compound & symmetry & method & E$_{form}$ [eV/atom] \\
\hline
Ni$_{2}$Al$_{5}$ & P6$_{3}$/mmc & MACE-MPA-0 (machine-learned potential) & -0.42 \\
InGa2Sn3 & I-4m2 & LDA & 0.06 \\